According to HISS, a Si vacancy near the interface of HfO2/SiO2 on (001)-oriented Si (4.4 Å into the Si from interface 1, the upper (001) face of Si against SiO2, at a site bonded to 4 Si) (remark: one site in one model; a nearby site is lower; a lower state of another sort isn't counted; a broken-symmetry spin state; the same calculation in HSE06 missed its lab check) has a transition level above valence band of Si (0/-1) of 0.95 eV.
At the HISS level, a Si vacancy near the interface of Si3N4 on Si(111) (4.6 Å into the Si from interface 1, at a site bonded to 4 Si) (remark: one site in one model; one charge is only metastable; a nearby site is lower; a lower state of another sort isn't counted; the same calculation in HSE06 missed its lab check) shows a transition level above valence band of Si (+2/+1) of -0.23 eV.
According to HISS, an N-vacancy center plus extra F in the near-interface region of the Si2N2O/Si(001) structure (0.2 Å into the Si from interface 1) (remark: one site in one model; the same calculation in HSE06 missed its lab check) has a transition level above valence band of Si (+2/0) of 0.21 eV.
According to HSE, a Si dangling bond (backed by three Si) with B in place of the Si near the interface of Al2O3 on Si(001) (0.9 Å into the Si from interface 1, the upper (001) face of Si against Al2O3) (remark: one site in one model; this method missed its lab check) has a transition level above valence band of Si (0/-1) of 0.84 eV.
At the r²SCAN level, H interstitial near the SiO2–Si(111) interface (0.8 Å into the Si from interface 1, bonded to 2 Si at charge +1, bonded to 1 Si at charge -1) (remark: one site in one model; a metastable level in HSE06; the same calculation in HSE06 missed its lab check) shows a transition level above valence band of Si (+1/0) of 0.75 eV.
At the HSE level, Te on Si's site near the interface of pseudomorphic Si0.75Ge0.25 on Si(001) (2.1 Å into the Si0.75Ge0.25 from interface 1, at a site bonded to 4 Si) (remark: one site in one model; includes a wider rearrangement of the stack; this method missed its lab check) shows a transition level above valence band of Si (+1/0) of 1.00 eV and a transition level below conduction band of Si (+1/0) of 0.13 eV.
According to TASK, K interstitial near the Si4O5N2–Si(001) interface (0.3 Å into the Si from interface 2, bonded to 1 H + 2 N + 6 O at charge +1, bonded to 1 H + 2 N + 2 O + 2 Si at charge -1) (remark: one site in one model; one charge is only metastable; includes a wider rearrangement of the stack; its depth differs with its charge; the same calculation in HSE06 missed its lab check) has a transition level above valence band of Si (+1/0) of 3.13 eV and a transition level above valence band of Si (+1/-1) of 2.00 eV.